Computed values

When PtGaSi (space group #129) is calculated with SevenNet-0 (machine-learned potential) (remark: doubtful: it relaxed to a cell whose proportions differ from the given one's by over 8%; without LO-TO splitting), the top zone-centre optical mode is 311 cm-1.
We ran PET-OMat-S (machine-learned potential) on CaRh2GaGe (space group I4mm) (remark: without LO-TO splitting) and found that its top zone-centre optical mode is 256 cm-1.
We ran DFT-PBEsol on InAl5Sb6 (space group #146) (remark: without LO-TO splitting) and found that its top zone-centre optical mode is 314 cm-1.
When Pt7Zn (space group #225) is calculated with DFT-PBEsol (remark: without LO-TO splitting), the top zone-centre optical mode is 211 cm-1.
When ZnMnF6 (space group #148) (using the ZnIrF6 cell parameters) is calculated with DFT-PBEsol (remark: without LO-TO splitting), the top zone-centre optical mode is 611 cm-1.
We ran DFT-r2SCAN on InGa3As3P (space group #6) (remark: without LO-TO splitting) and found that its top zone-centre optical mode is 359 cm-1.
We ran SevenNet-l3i5 (machine-learned potential) on CsLiGeF6 (space group #149) (+3% (0001) biaxial strain, out-of-plane dimension fixed) (remark: without LO-TO splitting) and found that its top zone-centre optical mode is 554 cm-1.
When Y2FeZnC (space group #123) (uniaxial strain ∥ [110]: +1.2%) is calculated with DFT-HSE06 (remark: without LO-TO splitting), the top zone-centre optical mode is 686 cm-1.
We ran PET-MAD-S 1.6 (machine-learned potential) on PtSO4 (space group #82) (remark: without LO-TO splitting) and found that its top zone-centre optical mode is 1018 cm-1.
We ran DFT-PBEsol on Cu2GaBS4 (space group #82) (+4.5% uniaxial deformation along [100], cell otherwise fixed) (remark: without LO-TO splitting) and found that its top zone-centre optical mode is 581 cm-1.
We ran GFN1-xTB (tight binding) on Ga4P2AsSb (space group #156) (using the Al4P2AsSb cell parameters) (remark: without LO-TO splitting) and found that its top zone-centre optical mode is 373 cm-1.
We ran rVV10 on SbOF (space group #33) (remark: without LO-TO splitting) and found that its top zone-centre optical mode is 639 cm-1.
We ran DFT-HSE06 on Mn2B (space group #140) (+2% (100) biaxial strain, out-of-plane dimension fixed) (remark: without LO-TO splitting) and found that its top zone-centre optical mode is 598 cm-1.
When antifluorite Rb2O is calculated with DFT-r2SCAN (remark: without LO-TO splitting), the top zone-centre optical mode is 179 cm-1.
We ran DFT-PBEsol on Ga3Al2P2Sb3 (space group #160) (remark: without LO-TO splitting) and found that its top zone-centre optical mode is 417 cm-1.
We ran SevenNet-0 (machine-learned potential) on MnNiCu2 (space group I4/mmm) (remark: without LO-TO splitting) and found that its top zone-centre optical mode is 218 cm-1.